[r2SCAN meta-GGA] rhombohedral TlMn3CrO8 in #166: mean atomic volume = 15 Å³ per atom
[r2SCAN meta-GGA] tetragonal NaInSnS4 in #91: mean atomic volume = 24 Å³ per atom
[r2SCAN meta-GGA] cubic CdCo3S4 in #215: mean atomic volume = 20 Å³ per atom
[r2SCAN+U] tetragonal NaMnSbO4 in #129: mean atomic volume = 13 Å³ per atom